Compound & Symmetry & System & Functional & Remark & Result \\
\hline
monoclinic hafnium oxide & P2_1/c, No. 14 & Nb–La complex (NbHf–LaHf), charge +1, spin 1/2, about C1 symmetry, nucleus: O with 1 O at 2.09 Å and 4 Hf at 2.20 to 2.50 Å, with the most spin & DD-PBE0 on HSE06 geometries & - & isotropic ¹⁷O hyperfine coupling a -71.3 MHz; axial ¹⁷O hyperfine coupling b (A∥ = a + 2b) -76.7 MHz; quadrupole coupling eQVzz/h of ¹⁷O -7.26 MHz; net spin on the atom (in its Voronoi cell) 0.470 electrons \\
monoclinic zirconia & P2_1/c, No. 14 & La–F complex (LaZr–FO), 0 charge state, on the oxygen site with 3 zirconium neighbors between 2.05 and 2.16 Å & DFT (r2SCAN) & - & Bader charge of O (one atom 3.0 Å from the defect's centre) -1.31 e; Bader charge of O (one atom 3.2 Å from the defect's centre) -1.36 e; Bader charge of O (one atom 3.3 Å from the defect's centre) -1.35 e; Bader charge of O (one atom 3.5 Å from the defect's centre) -1.35 e; Bader charge of O (one atom 3.6 Å from the defect's centre) -1.30 e; Bader charge of Zr (one atom 3.7 Å from the defect's centre) 2.64 e \\
tungsten disilicide & - & step edge parallel to [3-31] between (110) terraces, C11b structure, unreconstructed, monolayer-high step & DFT (PBEsol) & not checked against measurements; fitted to a few narrow terraces & step-step repulsion coefficient A (in an energy per length of A/w² for terraces of width w) 484 meV Å \\
polar orthorhombic ZrO2 (space group Pca2_1) with 6.25% of the cations replaced by Ba and 12.5% by Nb & - & at zero stress, one Zr26Nb4Ba2O64 SQS realization, spatially uniform switching, roles of polar and spacer layers exchanged & DFT (r2SCAN) & not checked against measurements & switching barrier 28.2 meV per formula unit; energy of the reversed state relative to the start, with the dopants left in place -11.9 meV per formula unit; spontaneous polarization (half the charge switched along c) 46.1 μC/cm² \\
amorphous InGaZnO4 & - & O vacancy with one H 2.9 Å away (charge 0; as H on metal; the missing O was bonded to 3 In and 1 Ga; the metals nearest to the vacant site are In at 1.8 Å, In at 2.2 Å, Ga at 2.2 Å, In at 3.4 Å and In at 3.6 Å) & LAK on r²SCAN geometries & not checked against measurements; a learned potential made the glass; it may ionize in a larger cell; this form is never the stable one in HSE06 & standard deviation of the whole ESR pattern from In, Ga and H hyperfine splittings 235.7 mT; standard deviation of the whole ESR pattern from In, Ga and H hyperfine splittings (without the nucleus that adds most) 143.2 mT; participation ratio of the spin (as a share of a cell of about 170 atoms) 0.063 \\
w-aluminum nitride & - & Mg–B complex (MgAl–BAl), charge 0, Cs symmetry, local vibrational mode: the highest of 3, mainly a stretch of N-B & PBEsol at r²SCAN's lattice & - & harmonic wavenumber 1059 cm-1 \\
dissociation of adsorbed cyclo[C(CH3)N(CH3)SiH2N(CH3)] into adsorbed cyclo[C(CH3)N(CH3)SiHN(CH3)] and adsorbed H on the Ni/Si-terminated NiSi(010) slab (axis convention b < a < c) & - & - & RPBE//rev-vdW-DF2 & - & activation barrier from the adsorbed reactant 0.41 eV \\
cubic dysprosium oxide & - & Cr-on-Dy substitution (CrDy), at the 8a Wyckoff position with 6 O nearest neighbours, average distance 2.28 Å & DD-RSH-CAM & this method missed its lab check on levels & zero phonon line (electron capture at charge +1) 5.12 eV; relaxation energy (electron capture at charge +1) 1.25 eV; mean phonon energy (electron capture at charge +1) 75 meV; lower bound on the Huang Rhys factor (electron capture at charge +1) 16.7; classical barrier to nonradiative capture (electron capture at charge +1) 3.01 eV; emission peak if radiative (electron capture at charge +1) 3.87 eV \\
bare α-Al2O3(0001) & - & band of the symmetric Mo-F stretch of F bonded to Mo (mixed with the Al-O stretch of O bonded to three Al and Mo; one mode per cell) at the reacting site after the step MoF6 → MoF5* + F*, 1.4 nm² cell & rev-vdW-DF2 & such values missed their lab check in r2SCAN+rVV10; the product may have lower forms; less sure, as it couples to atoms that were held & harmonic wavenumber 682 cm-1 \\
the reaction SiH3CH3* → SiH2CH3* + H* on Ru/Si-terminated CsCl-type RuSi(110) precovered with 3.1 PF3 per nm² & - & 0.97 nm² cell & r²SCAN+rVV10//rev-vdW-DF2 & not checked against measurements; it may split as it lands & reaction energy (each species adsorbed separately) -0.20 eV \\
reaction Al(N(CH3)2)3* → Al(N(CH3)2)2* + N(CH3)2* on Al-terminated RuAl(100) precovered with 1.9 dmbd per nm² & - & 1.61 nm² cell, dmbd: 2,3-dimethylbutadiene & harmonic transition-state theory on RPBE//rev-vdW-DF2 & the layer rearranges into a higher form than its reference, and a lower one may exist; may be too fast, as any rise to the separated fragments isn't counted & log10 of the reaction probability per collision from the gas (300 °C, if the layer doesn't block it) -41.0 \\
β-ZrF4(100) with one added ZrF4 unit & - & reaction ZrI* + F* + SiI4(g) → ZrI2* + SiFI3(g) at the added Zr atom (originally bonded to 6 F), 1.54 nm² cell & ωB97M-V//r²SCAN+rVV10 & not checked against measurements & reaction energy of the ligand's uptake -0.16 eV \\
B3 aluminum antimonide & - & Cl-on-Sb substitution (ClSb), q = 0, Cl displaced into an interstitial–vacancy-like geometry, n_def = 1 × 10²⁰ cm⁻³ & r²SCAN + T-matrix and Boltzmann transport & this method missed its lab check & mean phonon-defect scattering rate (0.5 THz) 0.34 ns⁻¹; mean phonon-defect scattering rate (1 THz) 6.8 ns⁻¹; mean phonon-defect scattering rate (1.5 THz) 60 ns⁻¹; mean phonon-defect scattering rate (2 THz) 69 ns⁻¹; mean phonon-defect scattering rate (3 THz) 110 ns⁻¹ \\
reaction SiHCl3* → SiHCl2* + Cl* on Si-terminated CoSi2(111) precovered with 9.0 Cl per nm² & - & lateral cell area: 1.12 nm² & harmonic transition-state theory on rev-vdW-DF2 & this method missed its lab check on clean surfaces' barriers; the surface itself rearranges; the layer rearranges into a higher form than its reference, and a lower one may exist; the barrier may be too high, as the path starts above the reactants' lowest state; the saddle has no imaginary mode on a rigid slab; may include a further rebuilding of the surface; the saddle is mainly another motion than the bond's breaking & log10 of the backward rate constant in s⁻¹ (300 °C, per site at unit coverages) -2.3 \\
hydroxylated (0001) slab of wurtzite ZnO (bridging OH: 5.6 nm⁻²) & - & N atom (bonded to 2 O of the surface) of reacted NF3 (split into NO (with O from the slab, on O) and 3 × F (on Zn)), surface concentration Γ = 0.92 nm⁻² & r²SCAN+rVV10 & the slab has an unscreened polarization field; other products may be lower & shortest bond length N-O (to the surface) 1.17 Å; longest bond length N-O (to the surface) 1.41 Å; height above the adsorbate-free surface's top heavy atom 1.7 Å \\
amorphous Ga2O3 & - & Ga atom (with a share of the trapped electrons; neighbours O at 1.89, 1.98 and 2.02 Å; nearest metal Ga at 2.52 Å; 1.69 Å from the defect) at an O vacancy (charge 0; the missing O was bonded to 3 Ga; nearest metals Ga at 1.4 Å, Ga at 1.7 Å, Ga at 2.3 Å, Ga at 3.3 Å and Ga at 3.4 Å) & HSE06 on r²SCAN geometries & such values missed their lab check; a learned potential made the glass; includes a lasting rearrangement of the glass; the sign means little, as η is near 1 & quadrupole coupling C_Q of ⁷¹Ga -18.3 MHz; field-gradient asymmetry η 0.99 \\
InP (110) surface, otherwise clean & - & reaction H2(g) + Cl* → H* + HCl(g) (exchange with a surface group; the molecule's H atom bonds to the surface group's Cl atom, and the rest of the molecule stays on the surface) at a surface In atom, neighbouring P capped by H, 1.47 nm² simulation cell & RPBE//r²SCAN+rVV10 & not checked against measurements; that state lies past the path's highest saddle & adsorption energy before reaction (negative if bound) 0.03 eV \\
W & Im-3m & P on W's site at the ⟨100⟩ edge dislocation, Burgers vector ⟨100⟩, line along ⟨011⟩, glide plane (011), one defect per 8.9 Å of line & DFT (PBEsol) & - & distance from P to its nearest atom (at the core) 2.44 Å; Löwdin charge of P (at the core) -0.04 e; distance of its best site from the core's centre 1.7 Å; excess Voronoi volume of its best site in the clean core -5.7 % \\
non-crystalline HfSiO4 & - & reaction Si-O + H2S → Si-SH + H-O of one molecule with one Si-O bond, one representative site, d(Si–O) = 1.62 Å, ∠Si–O–Si = 138°, attacked Si bound to 4 O, leaving O to 2 Si & r²SCAN+rVV10 & a learned potential made the glass & zero-point correction to the energy of the molecule beside the bond before it reacts (relative to the free gas and the empty glass) 0.12 eV; zero-point correction to the transition-state energy (relative to the free gas and the empty glass) 0.01 eV \\
CH3CH(CH3)OH(ads) on Mo(110) with an initial acetylacetonate coverage of 2.3 per nm² & - & 1.75 nm² cell, acac: acetylacetonate & r²SCAN+rVV10//rev-vdW-DF2 & the same calculation in rev-vdW-DF2 missed its lab check on clean surfaces; the layer has a lower arrangement that the search missed; the clean surface's cell may differ in width & change in adsorption energy from the clean surface (positive if weaker) 0.35 eV \\
protolytic elimination of CH3CHCH2 from Mo(CH2CHCH2)4 + N2H4 to form Mo(CH2CHCH2)3(NH2NH) in the gas phase & - & - & transition-state theory with Eckart tunneling on r²SCAN-D4//ωB97X-D3(BJ) & the same calculation in ωB97M-V missed its lab check on rates & log10 of the rate constant in cm³ molecule⁻¹ s⁻¹ (100 °C, high-pressure limit) -22.9; log10 of the rate constant in cm³ molecule⁻¹ s⁻¹ (200 °C, high-pressure limit) -21.1; log10 of the rate constant in cm³ molecule⁻¹ s⁻¹ (300 °C, high-pressure limit) -19.9; log10 of the rate constant in cm³ molecule⁻¹ s⁻¹ (400 °C, high-pressure limit) -19.0 \\
HBr on sphalerite-type ZnS(110) with one H2S per top Zn, a third of which are split into SH and H & - & non-dissociative adsorption, θ = 0.82 nm⁻² & r²SCAN+rVV10 & not checked against measurements; at best metastable, as a reacted form is lower in r2SCAN+rVV10 & adsorption energy (negative if bound) -0.41 eV \\
a free-standing (001) film of 6 cation layers cut from polar orthorhombic (Pca21) Hf0.5Zr0.5O2 & - & polar axis c, Hf and Zr in alternate planes, 1×2 cell, with 2 × (OH⁻ added on the positive face and H⁺ added on the negative face), doped with 2 Y for Hf and 1 O vacancy per 53 Å² cell, dopants in the outermost cation layer at the polarization's positive face & r²SCAN+rVV10 & not checked against measurements; includes a lasting rearrangement of the host & mean change on doping in the bond vectors of cation layer 1 (counted from the polarization's positive face) 0.52 Å; mean change on doping in the bond vectors of cation layer 2 (counted from the polarization's positive face) 0.21 Å; mean change on doping in the bond vectors of cation layer 3 (counted from the polarization's positive face) 0.06 Å; mean change on doping in the bond vectors of cation layer 4 (counted from the polarization's positive face) 0.02 Å; mean change on doping in the bond vectors of cation layer 5 (counted from the polarization's positive face) 0.01 Å; mean change on doping in the bond vectors of cation layer 6 (counted from the polarization's positive face) 0.00 Å \\
H_i near SiO2 on polar-face 4H-SiC (model 3) & - & 4.7 Å into the 4H-SiC from interface 2, the C face, (000-1), of 4H-SiC against SiO2, bonded to 1 C at charge +1, bonded to 3 Si at charge -1 & hybrid DFT (HSE06) & one site in one model; this method missed its lab check & isotropic H-1 hyperfine coupling of the atom with the most spin (charge state 0) 1059.0 MHz \\